First-principles data

- dimolybdenum carbide (Pbcn, no. 60), F in an interstitial position (F_i), HF/H2 atmosphere at 1 bar per gas, in the absence of compound formation: r²SCAN+rVV10 on rescaled r²SCAN geometries (remark: not checked against measurements) log₁₀ c_eq (dissolved F atoms per host atom, T = 100 °C) -45.4, log₁₀ c_eq (dissolved F atoms per host atom, T = 400 °C) -27.1, log₁₀ c_eq (dissolved F atoms per host atom, T = 800 °C) -18.6
- ruthenium(IV) oxide (P42/mnm, no. 136), F in an interstitial position (F_i), 1 bar F2 atmosphere, in the absence of compound formation: PBEsol on rescaled r²SCAN geometries (remark: not checked against measurements; run without spin, though r2SCAN would give the crystal moments) log₁₀ c_eq (dissolved F atoms per host atom, T = 100 °C) -27.7, log₁₀ c_eq (dissolved F atoms per host atom, T = 400 °C) -17.1, log₁₀ c_eq (dissolved F atoms per host atom, T = 800 °C) -12.0